Computed values

crystal & symmetry & method & result \\
\hline
Na4Hf2Ge3O12 & R-3c & hybrid DFT (HSE06) & calculated minimum direct energy gap 5.53 eV; calculated SOC-corrected band gap 5.53 eV; calculated minimum direct band gap with spin-orbit coupling 5.53 eV \\
LiAgPdBr6 & P-31c & r2SCAN + SOC & spin splitting ΔE_VB 0.00 meV; valence-band spin-splitting coefficient α 0.00 eV Å; spin-orbit-induced spin splitting in the conduction band 0.00 meV; conduction-band spin-splitting coefficient α 0.00 eV Å \\
thallium cadmium triiodide (TlCdI3) & Pnma & r2SCAN+rVV10 shifted to the HSE06 gap & static index of refraction (electronic only) 2.38; electronic part of the relative permittivity (ε_el) 5.69; optical constant n at 589 nm 2.54; birefringence in the long-wavelength limit 0.025; Δn at 589 nm 0.031; Abbe number 11 \\
BaMn(PO4)2 & C2/m & r2SCAN+U shifted to the HSE06 gap & static index of refraction (electronic only) 1.88; electronic part of the relative permittivity (ε_el) 3.54; optical constant n at 589 nm 1.95; birefringence in the long-wavelength limit 0.044; Δn at 589 nm 0.060; Abbe number 16 \\
Au2Zn & I4/mmm & DFT (r2SCAN) & bulk modulus B_0 140 GPa \\
FePt4 & C2 & DFT (r2SCAN) & ħω_p 3.91 eV; r.m.s. Fermi speed 3.78 ×10⁵ m/s; product of electrical resistivity ρ and carrier mean free path λ 15.2 ×10⁻¹⁶ Ω m²; plasma frequency along the direction where it is lowest 3.68 eV; ħω_p (max) 4.04 eV; product of bulk resistivity and mean free path (ρ_0λ) along the optimal axis 13.9 ×10⁻¹⁶ Ω m² \\
Mn2CoB2 & P4/mbm & DFT (r2SCAN) & ħω_p 3.19 eV; r.m.s. Fermi speed 3.20 ×10⁵ m/s; product of electrical resistivity ρ and carrier mean free path λ 17.2 ×10⁻¹⁶ Ω m²; plasma frequency along the direction where it is lowest 3.14 eV; ħω_p (max) 3.21 eV; product of bulk resistivity and mean free path (ρ_0λ) along the optimal axis 16.9 ×10⁻¹⁶ Ω m² \\
YIn2F4 & I4/mmm & DFT (r2SCAN) & absorptive part of the interband relative permittivity at 3 eV 0.31; absorptive part of the interband relative permittivity at 5 eV 0.14 \\
CuPO4 & I-4 & r2SCAN shifted to the HSE06 gap & calculated absorption onset relative to the band gap 0.49 eV; direct absorption edge (α = 10 μm⁻¹) 2.30 eV; direct optical absorption coefficient α at λ = 589 nm 0.00 per μm; theoretical maximum power conversion efficiency of a 0.5 μm thick solar cell from direct absorption 12.6 % \\
vanadium disulfide (VS2) & R-3m & r2SCAN+rVV10 & EFG V_zz (V) -5.30 ×10²¹ V/m²; η_Q(V) 0.00; absolute value of eQV_zz/h at the vanadium nucleus 6.67 MHz; position of the highest-frequency peak in the vanadium NQR spectrum 1.43 MHz \\
Sn3TeSeS & P2_1/m & r2SCAN+rVV10 & first-neighbor distance r(Sn–S) 2.62 Å; first-neighbor distance r(Sn–Se) 2.74 Å; first-neighbor distance r(Sn–Te) 2.96 Å \\
Hg3HfSe2Cl6 & P-3m1 & hybrid DFT (HSE06) & calculated E_gap 4.1 eV \\
strontium bromate (Sr(BrO3)2) & Cc & DFT (r2SCAN) & CBM effective mass 4.90 m_0 \\
Y4GaSb & C2/c & DFT (r2SCAN) & mean Bader effective charge Q_B of Y 1.14 e; mean Bader effective charge Q_B of Ga -2.28 e; mean Bader effective charge Q_B of Sb -2.28 e \\
C18H6Mg3O12 & R-3 & r2SCAN+rVV10 & formation energy from the elements -0.9 eV/atom \\
Ho2(CO3)(OH)4 & P2_1/c & r2SCAN+rVV10 & n-type DOS effective mass 0.64 m_0; conduction band effective density of states N_c at 300 K 1.3e+19 cm⁻³; ΔE to next CB 0.29 eV; hole effective mass m_p* 8.2 m_0; hole DOS effective mass 11 m_0; effective density of states in the valence band at 300 K 9.5e+20 cm⁻³ \\